r2SCAN meta-GGA run on Ta4Mn3Fe intermetallic [Pmmm] finished: mean Bader charge (Ta) = 0.76 e, mean Bader charge (Mn) = -0.74 e, mean Bader charge (Fe) = -0.85 e
r2SCAN meta-GGA run on Ba2CaBiO6 [Fm-3m] finished: magnetisation = 0.072 T, spin polarisation at Fermi level = -100 %
HSE06 hybrid DFT run on molybdenum(VI) oxide [Pnma] finished: theoretical band gap = 2.99 eV [experiment: optical gap = 3.05 eV (direct edge, optical spectra)]
r2SCAN meta-GGA run on rhodium zinc germanide (RhZn2Ge2) [C2/m] finished: energy of formation = -0.12 eV per atom
r2SCAN meta-GGA run on Ti5Co6Ni intermetallic [Immm] finished: elastic constant (C11) = 285 GPa, elastic constant (C12) = 118 GPa, elastic constant (C13) = 79.2 GPa, elastic constant (C22) = 265 GPa, elastic constant (C23) = 119 GPa, elastic constant (C33) = 273 GPa
HSE06 hybrid DFT run on La1 O8 Rb1 Te2 [C2/c] finished: theoretical band gap = 4.02 eV
r2SCAN shifted to the HSE06 gap run on F1 Gd1 Se1 [P4/nmm] finished: theoretical onset above band gap = 0.42 eV, onset of direct absorption at 10 per μm = 2.86 eV, direct absorption at 589 nm = 0.48 per μm, efficiency of an ideal solar cell 0.5 μm thick by direct absorption = 16.0 %
r2SCAN+rVV10 run on Al1 As1 S3 [C2/m] finished: hole mass (along b) = 0.57 m_e, hole mass (at 15° from the normal to the bc plane) = 1.2 m_e, hole mass (at 15° from c) = 8.1 m_e
r2SCAN+rVV10 shifted to the HSE06 gap run on C16H12 [P21/c] finished: refractive index at long wavelengths = 1.94, electronic permittivity = 3.75, refractive index at 589 nm = 2.06, birefringence at long wavelengths = 0.593, birefringence at 589 nm = 0.805, onset of direct absorption at 1 per μm = 3.51 eV
HSE06 hybrid DFT run on rubidium calcium yttrium bromide (RbCaYBr6) [P-31c] finished: theoretical band gap = 5.80 eV
r2SCAN meta-GGA run on strontium cerium vanadium oxide (SrCeV2O8) [I-4m2] finished: electron mass (along c) = 12 m_e
r2SCAN+U shifted to the HSE06 gap run on Ni1 O8 S2 [R3] finished: refractive index at 589 nm (across c) = 1.82, refractive index at 589 nm (along c) = 1.87
r2SCAN+rVV10 run on C21H16OS [P-1] finished: mean electron mass = 4.90 electron masses
r2SCAN+rVV10 run on C16H13BrN2O4S [P-1] finished: electron density of states mass = 4.3 m_e, effective density of conduction states at 300 K = 2.3e+20 per cm³, distance to the next conduction band = 0.12 eV, hole mass = 3.2 m_e, hole density of states mass = 4.3 m_e, effective density of valence states at 300 K = 2.2e+20 per cm³
r2SCAN meta-GGA run on TaMo2 intermetallic [Cmcm] finished: states at Fermi level with spin-orbit coupling = 0.41 per eV per atom
r2SCAN meta-GGA run on Y2Ni15Zn2 intermetallic [R-3m] finished: mean Bader charge (Y) = 1.76 e, mean Bader charge (Ni) = -0.27 e, mean Bader charge (Zn) = 0.26 e